Calculations on an interstitial C atom close to the interface between SiO$_{2}$ and 4H-SiC(11$\bar{2}$0) (0.7 Å into the 4H-SiC from interface 2, bonded to 1 C + 3 Si at charge +2, bonded to 1 C + 3 Si at charge -2) with HSE06 (remark: one site in one model; a metastable level; includes a wider rearrangement of the stack; the defect moves or rebonds away from this site; not converged with the cell's size; this method missed its lab check) yield an ε(-1/-2) − E$_{VBM}$, a-SiO$_{2}$ of 4.17 eV and a (-1/-2) charge transition level below the CBM of amorphous SiO$_{2}$ of 3.30 eV.
Calculations on a germanium vacancy close to the interface between SiO$_{2}$ and Si$_{0.5}$Ge$_{0.5}$(001) strained to the Si lattice constant (9.0 Å into the Si0.5Ge0.5 from interface 2, at a site bonded to 2 Ge + 2 Si) with HSE06 (remark: one site in one model; a nearby site is lower; a lower state of another sort isn't counted; not converged with the cell's size; this method missed its lab check) yield an ε(-1/-2) − E$_{VBM}$, a-SiO$_{2}$ of 5.11 eV and a (-1/-2) charge transition level below the CBM of amorphous SiO$_{2}$ of 2.36 eV.
Calculations on the Si_Hf defect near the orthorhombic Hf$_{0.5}$Zr$_{0.5}$O$_{2}$(100)/amorphous SiO$_{2}$ interface (6.3 Å into the orthorhombic Hf0.5Zr0.5O2 from interface 1, at a site bonded to 7 O) with HSE06 (remark: one site in one model; a metastable level; this method missed its lab check) yield an ε(0/-1) − E$_{VBM}$, a-SiO$_{2}$ of 5.77 eV, a (0/-1) charge transition level below the CBM of amorphous SiO$_{2}$ of 1.70 eV, a (-1/-2) charge transition level above the VBM of orthorhombic Hf$_{0.5}$Zr$_{0.5}$O$_{2}$ of 4.91 eV, an adiabatic (-1/-2) trap level below the orthorhombic Hf$_{0.5}$Zr$_{0.5}$O$_{2}$ conduction band of 0.66 eV, an ε(-1/-2) − E$_{VBM}$, a-SiO$_{2}$ of 5.56 eV and a (-1/-2) charge transition level below the CBM of amorphous SiO$_{2}$ of 1.91 eV.
With HSE06, we obtain for N_O near the a-SiO$_{2}$/a-InGaZnO$_{4}$ interface (0.3 Å into the amorphous SiO2 from interface 1, at a site bonded to 1 In + 1 Si + 1 Zn) (remark: one site in one model; a metastable level; a nearby site is lower; a lower state of another sort isn't counted; includes a wider rearrangement of the stack; not converged with the cell's size; an unsure charge correction; its depth differs with its charge; this method missed its lab check) an ε(+4/+3) − E$_{VBM}$, a-SiO$_{2}$ of 2.00 eV and a (+4/+3) charge transition level below the CBM of amorphous SiO$_{2}$ of 5.48 eV.